{"formula": "a-SiO2 with an OH site density of 4.1 sites/nm²", "case": "reaction O-H* + Ir(MeCp)(chd) → O-Ir(MeCp)(chd·H)* (Ir(MeCp)(chd) = (1,3-cyclohexadiene)(methylcyclopentadienyl)iridium), 1.45 nm² supercell", "xc": "optB88-vdW//r2SCAN+rVV10", "remark": "not checked against measurements; one patch of a glass that a learned potential made; the slab has a lower form", "E(adsorbed products) − E(separated reactants) [eV]": -1.32}
{"formula": "TiN(100) (clean surface)", "case": "reaction ZrCp(NMe2)3 → Zr(C5H5)(NMe2)2* + NMe2* (ZrCp(NMe2)3 = (cyclopentadienyl)tris(dimethylamido)zirconium), 1.16 nm² supercell", "xc": "RPBE//r2SCAN+rVV10", "remark": "not checked against measurements", "E(adsorbed products) − E(separated reactants) [eV]": 0.84}
{"formula": "clean W(110)", "case": "reaction HfCl4 → HfCl3* + Cl* at a full inhibitor layer of imidazole (bound by imidazole → C3H3N2* + ½ H2; 6.1 per nm²), less one molecule per cell,, 1.48 nm² supercell", "xc": "optB88-vdW//r2SCAN+rVV10", "remark": "not checked against measurements; the inhibitors move aside, over an unknown barrier", "E(adsorbed products) − E(separated reactants) [eV]": -1.24}
{"formula": "a-HfO2 with an OH site density of 6.7 sites/nm²", "case": "reaction Hf(NMe2)4 → HfC8H24N4(H)* (in which the surface's O-H bond parts, with what it took from the surface in brackets; Hf(NMe2)4 = tetrakis(dimethylamido)hafnium) at a full inhibitor layer of dichlorodimethylsilane (bound by SiMe2Cl2 + H* → SiC2H6Cl* + HCl; 3.3 per nm²), less one molecule per cell,, 1.19 nm² supercell", "xc": "optB88-vdW//r2SCAN+rVV10", "remark": "not checked against measurements; a product has no bond to the surface, and might desorb; one patch of a glass that a learned potential made", "E(adsorbed products) − E(separated reactants) [eV]": -0.86}
{"formula": "bare Ru(0001)", "case": "reaction Ru(tmm)(CO)3 → Ru(tmm)(CO)2* + CO* (Ru(tmm)(CO)3 = tricarbonyl(trimethylenemethane)ruthenium) at a full inhibitor layer of imidazole (bound by imidazole → C3H3N2* + ½ H2; 4.4 per nm²), less one molecule per cell,, 1.57 nm² cell", "xc": "rev-vdW-DF2//r2SCAN+rVV10", "remark": "not checked against measurements; the inhibitors move aside, over an unknown barrier", "E(adsorbed products) − E(separated reactants) [eV]": -0.22}
{"formula": "clean Cu(111)", "case": "reaction [C2H3O2]* + Ru(chd)(CO)3 → [C2H3O2]Ru(chd)(CO)2* + CO (Ru(chd)(CO)3 = tricarbonyl(1,3-cyclohexadiene)ruthenium) at a full inhibitor layer of acetic acid (bound by AcOH → C2H3O2* + ½ H2; 6.7 per nm²), 1.48 nm² supercell", "xc": "optB88-vdW//r2SCAN+rVV10", "remark": "not checked against measurements", "E(adsorbed products) − E(separated reactants) [eV]": 0.93, "ΔE_r for non-interacting reactants going to non-interacting products [eV]": 0.95}